DFT results

monoclinic ordered Hf$_2$In$_{0.5}$Ga$_{0.5}$ (C2/m, #12)
functional: r2SCAN
remark: doubtful: the average over energy may be far from the value at the Fermi level itself, and can even change the other way
DOS within ~0.2 eV of E$_F$: 0.575 states/eV per atom

Ti2ZrSe5Te (P3m1)
functional: r²SCAN+rVV10
DOS within ~0.2 eV of E$_F$: 0.216 states/eV per atom

monoclinic Ag2 Au1 Sb4 (C2/m, #12)
functional: PBEsol
DOS within ~0.2 eV of E$_F$: 0.488 states/eV per atom
Hill shear modulus: 7.17 GPa
aggregate Young's modulus Y (VRH): 20.90 GPa
ν$_H$: 0.457
longitudinal acoustic velocity (polycrystalline average): 3.204 km/s
polycrystalline transverse sound velocity: 0.901 km/s

monoclinic ordered Hg$_{0.5}$Zn$_{0.5}$S$_{0.5}$Se$_{0.5}$ (P2/m, #10), at the lattice parameters of CdZnSSe
functional: PBEsol
DOS within ~0.2 eV of E$_F$: 0.286 states/eV per atom

orthorhombic Ba1 Ga5 Ir2 (Immm, #71), +3% [001]/[100] shear strain
functional: vdW-DF-C09
DOS within ~0.2 eV of E$_F$: 0.418 states/eV per atom

tetragonal Co4 Fe4 Mn1 Ni1 (P4mm, #99), +3% uniaxial deformation along [110]
functional: r2SCAN
DOS within ~0.2 eV of E$_F$: 0.864 states/eV per atom
spin polarization ratio near the Fermi energy: -60.08 %
highest spin magnetic moment among all atomic sites: 3.145 μ_B

Sr3In2SnGe (Imm2), on the lattice of Sr3Al2SnGe
functional: r2SCAN
DOS within ~0.2 eV of E$_F$: 0.263 states/eV per atom

FeMn (Pm-3m)
functional: revTPSS
DOS within ~0.2 eV of E$_F$: 1.255 states/eV per atom
Fermi-surface average of v$_F$: 3.203 10⁵ m/s
spin polarization ratio near the Fermi energy: 44.07 %

hexagonal Al1 Cr2 N1 (P6$_3$/mmc, #194)
functional: r2SCAN
DOS within ~0.2 eV of E$_F$: 0.429 states/eV per atom
spin polarization ratio near the Fermi energy: 8.75 %
highest spin magnetic moment among all atomic sites: 2.119 μ_B

Ba2SnIn (Cm), -1.5% uniaxial strain along [100]
functional: r2SCAN
DOS within ~0.2 eV of E$_F$: 0.666 states/eV per atom
Fermi-surface average of v$_F$: 3.619 10⁵ m/s
E$_{strained}$ − E$_{unstrained}$: 1.275 meV per atom
applied uniaxial stress (σ > 0 for tension): -0.527 GPa

hexagonal Hf1 Pd1 Sb1 (P$\bar{6}$2m, #189), +1% biaxial strain parallel to (0001), zero out-of-plane strain
functional: PBEsol
DOS within ~0.2 eV of E$_F$: 0.751 states/eV per atom
E$_{strained}$ − E$_{unstrained}$: 3.215 meV per atom
direction-averaged in-plane stress σ$_{ip}$ (positive for tension): 2.915 GPa

hexagonal barium ruthenate (P6$_3$mc, #186), biaxially strained by +3% in the (10$\bar{1}$0) plane
functional: PBEsol
DOS within ~0.2 eV of E$_F$: 0.636 states/eV per atom
E$_{strained}$ − E$_{unstrained}$: 13.60 meV per atom
direction-averaged in-plane stress σ$_{ip}$ (positive for tension): 5.200 GPa

hexagonal vanadium digermanide (P6$_2$22, #180), biaxially strained by +1.2% in the (11$\bar{2}$0) plane
functional: GAM
DOS within ~0.2 eV of E$_F$: 0.695 states/eV per atom
E$_{strained}$ − E$_{unstrained}$: 4.487 meV per atom
direction-averaged in-plane stress σ$_{ip}$ (positive for tension): 4.763 GPa

monoclinic Hf2 S4 Se2 Ta1 (Cm, #8)
functional: r²SCAN+D3(BJ)
DOS within ~0.2 eV of E$_F$: 0.299 states/eV per atom

cubic Cd1 Ge1 Li2 (Fm$\bar{3}$m, #225)
functional: r2SCAN
DOS within ~0.2 eV of E$_F$: 0.323 states/eV per atom
Fermi-surface average of v$_F$: 8.629 10⁵ m/s
Hill shear modulus: 18.60 GPa
aggregate Young's modulus Y (VRH): 48.77 GPa
elastic stiffness constant C$_{11}$: 47.65 GPa
elastic stiffness constant C$_{12}$: 40.62 GPa

tetragonal Al4 Pd5 Y1 (P4/mmm, #123), +1.5% uniaxial deformation along [100]
functional: vdW-DF2
remark: doubtful
DOS within ~0.2 eV of E$_F$: 0.399 states/eV per atom

tetragonal Co5 Mo1 Ru1 Ta1 (P4/mmm, #123)
functional: r2SCAN
remark: doubtful: a missing or small moment may come from starting with too little spin, or none
DOS within ~0.2 eV of E$_F$: 0.708 states/eV per atom

monoclinic Ca2 Ge2 Ni1 (C2/m, #12)
functional: PBEsol
DOS within ~0.2 eV of E$_F$: 0.506 states/eV per atom

BaLaO (P4/nmm)
functional: MS-B86bl
DOS within ~0.2 eV of E$_F$: 1.220 states/eV per atom

Pt2CuAl4 (C2/m)
functional: HSEsol
DOS within ~0.2 eV of E$_F$: 0.236 states/eV per atom

HfV3Mo2Ge4 (Amm2)
functional: r2SCAN
DOS within ~0.2 eV of E$_F$: 0.752 states/eV per atom

Ga3BN2As2 (Pm)
functional: r2SCAN
DOS within ~0.2 eV of E$_F$: 0.016 states/eV per atom

tetragonal C2 Si2 Y3 (I4/mmm, #139), at the lattice parameters of U$_3$Si$_2$C$_2$
functional: r2SCAN
DOS within ~0.2 eV of E$_F$: 0.573 states/eV per atom

Np2Rh2Sn (P4/mbm), +2% uniaxial strain along [001]
functional: r2SCAN
DOS within ~0.2 eV of E$_F$: 0.908 states/eV per atom
spin polarization ratio near the Fermi energy: 49.94 %
highest spin magnetic moment among all atomic sites: 3.348 μ_B
E$_{strained}$ − E$_{unstrained}$: 2.151 meV per atom
applied uniaxial stress (σ > 0 for tension): 1.708 GPa

monoclinic Al5 Ru2 Ti1 (Cm, #8)
functional: HSE06
DOS within ~0.2 eV of E$_F$: 0.431 states/eV per atom

rhombohedral Fe3 Nb2 Ni1 (R$\bar{3}$m, #166), up-up-down magnetic order
functional: WC
DOS within ~0.2 eV of E$_F$: 1.486 states/eV per atom
spin polarization ratio near the Fermi energy: 5.60 %
highest spin magnetic moment among all atomic sites: 0.990 μ_B
total energy with respect to the ferromagnetically initialised state: 86.56 meV per Fe atom

rhombohedral Se5 Sr1 Y4 (R$\bar{3}$m, #166), +2.25% [0001]/[1$\bar{1}$00] shear strain
functional: MVS
DOS within ~0.2 eV of E$_F$: 0.369 states/eV per atom

Nb2Si (I4/mcm)
functional: PBEsol
DOS within ~0.2 eV of E$_F$: 0.691 states/eV per atom

rhombohedral B1 Ga3 In1 Sb5 (R3m, #160)
functional: HSE06
DOS within ~0.2 eV of E$_F$: 0.023 states/eV per atom

orthorhombic Ag1 S2 Te1 (Pmn2$_1$, #31)
functional: r²SCAN+D3(BJ)-ATM
DOS within ~0.2 eV of E$_F$: 0.190 states/eV per atom

monoclinic Ag2 Mn1 (C2/m, #12)
functional: AM05
DOS within ~0.2 eV of E$_F$: 0.561 states/eV per atom
highest spin magnetic moment among all atomic sites: 4.114 μ_B

tetragonal Bi1 Gd4 N4 Sb1 (P4/mmm, #123)
functional: PBEsol
DOS within ~0.2 eV of E$_F$: 0.593 states/eV per atom
spin polarization ratio near the Fermi energy: 34.88 %
Hill shear modulus: 18.42 GPa
aggregate Young's modulus Y (VRH): 48.66 GPa
elastic stiffness constant C$_{11}$: 88.46 GPa
elastic stiffness constant C$_{12}$: 44.12 GPa